{"compound": "tetragonal ScHf2TaO8", "space_group": "I-4", "method": "DFT-PBE", "density [g/cm³]": 8.809, "lattice constant a [Å]": 5.064}